First-principles data

Q: What does r2SCAN+rVV10 give for nickel incorporated on the palladium sublattice (Ni_Pd) (site 3 of 4) in rhombohedral Pd20Te7 (space group #148) (1 in 20) (remark: doubtful: it includes the strain energy of another functional's geometry)?
A: The substitutional energy is 0.77 eV.

Task: estimate the DFT (r2SCAN) result for antimony incorporated on the tellurium sublattice (Sb_Te) (site 2 of 2) in monoclinic Cd7S2Se3Te2 (space group #8) (1 in 6).
Answer: substitutional energy 1.61 eV

Q: What does DFT-PBEsol give for Bi substituting for Mo in MoP (space group P3m1) (1 in 18)?
A: The substitutional energy is 5.93 eV.

Q: What does SevenNet-l3i5 (machine-learned potential) give for phosphorus incorporated on the oxygen sublattice (P_O) (site 5 of 5) in triclinic U3H2O10 (space group #2) (1 in 20)?
A: The substitutional energy is 5.36 eV.

Task: estimate the r2SCAN+D3(BJ) result for Bi substituting for Ga (site 1 of 2) in gamma-GaSe (space group R3m) (1 in 14).
Answer: substitutional energy 2.20 eV

Task: estimate the DFT (r2SCAN) result for sodium incorporated on the ruthenium sublattice (Na_Ru) in tetragonal RuAl2 (space group #139) (1 in 9).
Answer: substitutional energy 4.52 eV

Task: estimate the DFT-PBEsol result for titanium incorporated on the cadmium sublattice (Ti_Cd) in orthorhombic cadmium diphosphide (space group #33) (1 in 8).
Answer: substitutional energy 0.42 eV

Q: What does DFT (LDA) give for scandium incorporated on the calcium sublattice (Sc_Ca) in a sheet of CaS2O6 (1 in 4) (remark: doubtful: it includes the strain energy of another functional's geometry)?
A: The substitutional energy is 2.28 eV.

Q: What does SevenNet-l3i5 (machine-learned potential) give for indium incorporated on the magnesium sublattice (In_Mg) (site 3 of 3) in tetragonal Mg5Pd4Sn (space group #123) (1 in 20)?
A: The substitutional energy is 0.39 eV.

Task: estimate the PET-OMAD-S (machine-learned potential) result for Sn substituting for Ta in TaPd2 (space group Immm) (1 in 9).
Answer: substitutional energy 0.30 eV

Q: What does hybrid DFT (HSE06) give for platinum incorporated on the iridium sublattice (Pt_Ir) in cubic MgScIrNi (space group #216) (1 in 8) (remark: doubtful: it includes the strain energy of another functional's geometry)?
A: The substitutional energy is -0.71 eV.

Q: What does r2SCAN+rVV10 give for Cd substituting for Cu in Rb2CuTaSe4 (space group P-1) (1 in 4) (remark: doubtful: it includes the strain energy of another functional's geometry)?
A: The substitutional energy is 1.29 eV.

Task: estimate the r2SCAN+SOC result for bismuth incorporated on the germanium sublattice (Bi_Ge) in tetragonal Ti3Ge (space group #139) (1 in 9) (remark: doubtful: it includes the strain energy of another functional's geometry).
Answer: substitutional energy 1.56 eV

Q: What does optB88-vdW give for germanium incorporated on the carbon sublattice (Ge_C) in hexagonal titanium aluminum carbide 312 (space group #194) (1 in 16) (remark: doubtful: it includes the strain energy of another functional's geometry)?
A: The substitutional energy is 3.88 eV.

Task: estimate the MACE-MPA-0 (machine-learned potential) result for Zn substituting for Si in Hf5Si3 (space group P63/mcm) (1 in 12).
Answer: substitutional energy 1.65 eV

Task: estimate the rVV10 result for antimony incorporated on the phosphorus sublattice (Sb_P) in tetragonal PH4I (space group #129) (1 in 8).
Answer: substitutional energy 1.94 eV